DFT results

1. cubic diamond (C), Be_C–O_C pair, charge -1, spin 1/2, about Cs symmetry, nucleus: C with 3 C at 1.48 to 1.49 Å, with the most spin: DD-PBE0 on HSE06 geometries A_iso(¹³C) 153 MHz, ¹³C anisotropic hyperfine parameter b (A∥ = a + 2b) 78.2 MHz, Voronoi atomic spin population ρ 0.661 electrons